First-principles data

a Zn vacancy near the interface of amorphous HfO2 on amorphous InGaZn4O7, 2.2 Å into the amorphous InGaZn4O7 from interface 1 | HISS (remark: one site in one model; a metastable level in HSE06; the defect moves or rebonds away from this site; includes a wider rearrangement of the stack; a lower state of another sort isn't counted; the same calculation in HSE06 missed its lab check) | Et − Ev (+1/0), a-InGaZn4O7: 1.94 eV
O interstitial near the amorphous Al2O3/amorphous InGaZn4O7 interface, 6.7 Å into the amorphous InGaZn4O7 from interface 1, bonded to 2 O at charge +2, bonded to 1 Ga + 1 In + 2 Zn at charge -2 | TASK (remark: one site in one model; the glass itself may hold the carrier; the same calculation in HSE06 missed its lab check) | Et − Ev (0/-2), a-InGaZn4O7: 0.47 eV